DFT results

At the r2SCAN level, an O atom (bonded to 3 Ga; 2.81 Å from the defect) at interstitial H (charge -1; as H on metal; nearest metals Ga at 1.6 Å, Ga at 1.9 Å, Ga at 2.8 Å, Ga at 2.9 Å and Ga at 2.9 Å) in amorphous Ga2O3 (remark: not checked against measurements; a learned potential made the glass; usually not the lowest form at this charge; without the cell's charged background, about 0.2 eV higher per unit of positive charge; with the core hole its sign may differ) shows an O 1s XPS binding energy shift (initial-state approximation) referenced to the mean of all O sites in the defect-free film of -0.78 eV and an initial-state O 1s core-level shift (CLS) from the same atom's binding energy in the pristine structure of 0.02 eV. According to r²SCAN-D4//ωB97X-D3(BJ), H atom loss from gaseous C₂H₃Cl to form CH₂CCl (parent molecule: chloroethylene) (remark: not checked against measurements) has a dissociation energy at 0 K of 4.36 eV. At the LAK on r²SCAN geometries level, a Zn atom (bonded to 4 O at 1.93 to 2.03 Å) in amorphous In-Ga-Zn-O (In:Ga:Zn = 1:1:4) (defect-free, quenched sample 4) (remark: such values missed their lab check; a learned potential made the glass) shows a ⁶⁷Zn C_Q of -13.4 MHz. According to RPBE at r²SCAN's lattice, the (Zn_Al–C_Al) defect complex in α-aluminum(III) oxide (charge +2, C1 symmetry, local vibrational mode: the highest of 3, mainly a stretch of O-C) (remark: its lab check passed, but had no case like this) has a wave number within the harmonic approximation of 1420 cm⁻¹. According to HSE06 on r²SCAN+rVV10 geometries, polar Pca2₁ ZrO₂ containing Gd on 6.25% of cation sites together with compensating O-site vacancies on 1.56% of O sites (stress-free, one quasi-random Zr30Gd2O63 cell, uniform polarization reversal with the polar and spacer layers swapping roles) (remark: 4f levels left out) has a calculated band gap (at the transition state) of 5.44 eV. At the transition-state theory on r²SCAN+rVV10 level, the reaction [C5H6O2]H* + Hf(MeCp)2Me(OMe) → [C5H6O2]Hf(MeCp)2(OMe)* + CH4 (Hf(MeCp)2Me(OMe) = methoxo(methyl)bis(methylcyclopentadienyl)hafnium) at a full inhibitor layer of acetylacetone (enol) (bound by Hacac → C5H7O2* + ½ H2; 2.5 per nm²) on clean (0001) surface of ruthenium (1.57 nm² cell, gas at 10 Pa) (remark: not checked against measurements; with estimated vibrations) shows a log10 of the desorption rate constant of the gaseous product in s⁻¹ at 250 °C of 12.4 and a lg of the reactive collision probability at the surface at 250 °C of -11.0. According to optB88-vdW//rev-vdW-DF2, the dissociation of adsorbed BCl₂ into adsorbed BCl and Cl on Ni(111) (remark: the same calculation in rev-vdW-DF2 missed its lab check) has a barrier height from the adsorbed reactant to the transition state of 0.11 eV. According to B2GP-PLYP-D3(BJ)//ωB97X-D3(BJ), gaseous V(NMe2)3 (name: tris(dimethylamido)vanadium) (remark: not checked against measurements; spin-contaminated) has an IE_v of 6.88 eV and an adiabatic ionisation energy of 5.78 eV. At the r²SCAN+rVV10 level, H₂S/SiO₂ (single molecule on a pristine free-standing hexagonal bilayer) (in its well within the opening) shows a calculated zone-center energy gap in a periodic sheet of 84 atoms of 5.21 eV. According to transition-state theory on r²SCAN+rVV10 with PBEsol's prefactor, an isolated Mo adatom at the B-type step (triangular microfacet) on Pt(111) (remark: this method missed its lab check on barriers; the adatom is metastable, as it's lower once it enters or rearranges the surface; the slab's magnetism may be an artefact) has a terrace hopping rate per path at 25 °C of 4.4e+06 s⁻¹, a terrace hopping rate per path at 100 °C of 7.3e+07 s⁻¹, a terrace hopping rate per path at 250 °C of 1.8e+09 s⁻¹ and a terrace hopping rate per path at 400 °C of 1.1e+10 s⁻¹. According to PBE0-D3(BJ) on r²SCAN+rVV10 geometries, the reaction C=C + HF → C(F)-CH of one molecule with one C=C bond in amorphous hydrogenated carbon (a-C:H) containing 36 at.% hydrogen (C₉₆H₅₄ model) (at one 1.37 Å bond picked for a low product, with the attacked C bonded to 1 H and 2 C, and the double bond's other C to 3 C at angles of 108° and 127° to the bond) (remark: barely checked against measurements; the glass is a bond-switching model; probably about 0.2 eV too low, to judge by coupled cluster on molecules) has an energy of the transition state with respect to the separated reactants (free molecule and glass) of 2.35 eV and a barrier to reaction from the molecule's energetically most favourable state beside the bond of 2.67 eV. According to r2SCAN, substitutional N at the O site in a-InGaZnO with In:Ga:Zn = 1:3:2 (at an O site originally bonded to Ga at 1.82 Å, Ga at 1.83 Å, Zn at 1.99 Å, Fermi level at the conduction band minimum, against ½N2 and ½O2) (remark: a learned potential made the glass; not checked against measurements, and a related check on crystals missed; a single hole may be bound too weakly; one site in one model) has an energy of formation for charge state 0 of 4.65 eV. According to rev-vdW-DF2, the reaction CH3C(CH)N* → CH3CN* + CH* on Mo(110) (remark: not checked against measurements) has a reaction energy relative to isolated adsorbed species, without coadsorbate interactions of -0.65 eV. According to r²SCAN+rVV10, the reaction Si-O + H2O → Si-OH + H-O of one molecule with one Si-O bond in Al₂SiO₅ with an amorphous structure (at one 1.61 Å bond picked for a low product, with the attacked Si bonded to 4 O, and the leaving O to 1 Si and 1 Al at an angle of 113° to the bond) (remark: a learned potential made the glass; the highest of 2 saddles; a higher saddle may lie on the way) has a calculated electronic gap of the cell at k = 0 in the transition state (TS) of 4.53 eV. According to r²SCAN+rVV10//rev-vdW-DF2, Cp adsorbed on Si-terminated Mo3Si(110) (remark: the same calculation in rev-vdW-DF2 missed its lab check) has a ΔE_form (ref. CH₄(g) and H₂(g)) of 5.91 eV. According to scalar-relativistic LDA, a free pair of neutral arsenic and selenium atoms (lowest electronic state found, relative to the separate atoms) (remark: not checked against measurements) has an E_int at R = 1.2 Å of 48.95 eV, an E_int at R = 1.3 Å of 30.07 eV, an E_int at R = 1.4 Å of 17.38 eV, an E_int at R = 1.5 Å of 8.896 eV, an E_int at R = 1.6 Å of 3.301 eV and an E_int at R = 1.8 Å of -2.542 eV. According to ωB97X-D3(BJ), gaseous BEt⁺ (doublet, rearranged, cation of: ethylboron) has a Hirshfeld charge on B of 0.45 e and a B Hirshfeld spin population of 0.79. At the r2SCAN level, an O atom (bonded to 3 In and 1 Zn; 3.17 Å from the defect) at interstitial H (charge +1; as a hydroxyl; nearest metals Zn at 2.4 Å, In at 2.5 Å, Zn at 2.6 Å, In at 2.6 Å and In at 2.7 Å) in amorphous In-Zn-O with In:Zn = 1:1 (remark: such values missed their lab check; a learned potential made the glass) shows a ¹⁷O quadrupole coupling constant (C_Q) of -2.25 MHz and a η (EFG) of 0.73. According to a collision-limit estimate on CCSD(T)//PBE0-D3(BJ), the gas-phase reaction ZnH(SMe) → ZnH + SMe (remark: not checked against measurements) has a log₁₀ of the upper-bound high-pressure-limit rate coefficient in s⁻¹ at 200 °C of -20.1, a log₁₀ of the upper-bound high-pressure-limit rate coefficient in s⁻¹ at 300 °C of -13.6 and a log₁₀ of the upper-bound high-pressure-limit rate coefficient in s⁻¹ at 400 °C of -9.1. At the r²SCAN-D4//ωB97X-D3(BJ) level, the SiF⁺ + NH₃ + 2e⁻ channel in electron ionization of gas-phase SiF(NH₃) (remark: not checked against measurements) shows a reaction threshold energy from thermochemistry at 0 K of 8.46 eV. At the DD-r²SCAN level, a Ti_Si center in elemental silicon-I (net spin 0 μB at charge 0 and 1 μB at charge -1) shows a ΔQ (0/-1) of 0.59 amu^½ Å and a maximum displacement of any atom between the q = 0 and q = -1 geometries of 0.02 Å. At the transition-state theory on optB88-vdW//r²SCAN+rVV10 level, tetrakis(dimethylamido)zirconium adsorbed on a full inhibitor layer of (dimethylamino)trimethylsilane (bound by SiMe3(NMe2) + H* → SiC3H9* + C2H7N; 3.0 per nm²) on hydroxylated monoclinic ZrO2(-111), with 4.5 bridging OH per nm² (1.33 nm² cell) (remark: not checked against measurements; with estimated vibrations) shows a 150 °C rate constant for desorption as the intact molecule, as log10(k/s⁻¹) of 9.2, a 250 °C rate constant for desorption as the intact molecule, as log10(k/s⁻¹) of 11.1 and a 350 °C rate constant for desorption as the intact molecule, as log10(k/s⁻¹) of 12.3. According to r2SCAN, Bi on C's site in 4H-SiC [P63mc] (4H polytype, hexagonal (h) C site, charge +1) has an off-centre shift of bismuth relative to the lattice site of 0.03 Å. At the PBE0-D3(BJ) level, gaseous W(iPr)Cl5 shows a d(W-C), centre to ligand of 2.178 Å, a d_min(W-Cl), central atom to ligand of 2.269 Å, an upper end of the range of central W to ligand Cl distances of 2.347 Å, an intrinsic atomic orbital charge on the central W of 1.35 e and a Bader partial charge on the W centre of 2.43 e. According to r2SCAN, an O atom (bonded to 2 In and 2 Zn at 1.95 to 2.35 Å) in amorphous In-Ga-Zn-O (In:Ga:Zn = 2:1:3) (defect-free, quenched sample 2) (remark: such values missed their lab check; a learned potential made the glass) has a ¹⁷O quadrupole coupling constant (C_Q) of 2.59 MHz and a η (EFG) of 0.09. At the G0W0 from r²SCAN + r²SCAN relaxation energies level, a Bᵢ center in alpha-aluminium trifluoride (remark: a lower state may be missing; the host's gap may be too narrow; not converged with the cell's size; not checked against measurements) shows a trap level Et − Ev (0/-1) of 10.08 eV. At the optB88-vdW//rev-vdW-DF2 level, the CHCNCH adsorbate on Ir(111) (remark: the same calculation in rev-vdW-DF2 missed its lab check) shows an E_f [CH₄(g)/NH₃(g)/H₂(g) reference] of 3.84 eV. At the r²SCAN with HSE06 band edges level, a Nᵢ center in B1 magnesium monoxide (in the growth that favours it most, with chemical potentials relative to the elements of -1.03 eV for N) (remark: a lower state may be missing; not converged with the cell's size; not checked against measurements) shows a defect formation energy at the valence band maximum (q = +2) of 4.79 eV. At the LDA on r²SCAN geometries level, 1/2[1-11](110) slip in ruthenium monoaluminide [Pm-3m] (under 3% tensile strain along the plane's normal, counting the work against that constant stress) (remark: not checked against measurements) shows a γus (normal and lateral relaxation) of 841 mJ/m². According to CCSD(T)//ωB97X-D3(BJ), the electron-induced heterolytic cleavage TiF₄ → TiF₃⁺ + F⁻ in the gas phase (remark: not checked against measurements) has a reaction threshold energy from thermochemistry at 0 K of 11.82 eV. According to PBEsol, the tetragonal P42/nmc phase of ZrO₂ in which lanthanum replaces 6.25% of the cations, filling consecutive cation planes normal to the polar phase's b axis one at a time, and 1.56% of the oxygen atoms are removed for charge balance (stress-free, Zr30La2O63 cell) (remark: the same calculation in r2SCAN+rVV10 missed its lab check; the tetragonal cell is distorted, and is tetragonal only on average) has an average clamped static dielectric constant of 44.5, an ε_min^S (static, smallest principal value) of 24.9, a middle principal static relative permittivity at fixed strain of 50.6 and a highest principal component of the static clamped-strain permittivity of 57.9. At the r²SCAN+rVV10//rev-vdW-DF2 level, acac ligand loss from AlH(acac)* to give AlH* and acac* on CoAl(110) with Al/Co termination (acac: acetylacetonate) (remark: this method puts whole depositions too far uphill; the slab's lower magnetic state isn't used) shows a reaction energy relative to isolated adsorbed species, without coadsorbate interactions of 1.01 eV.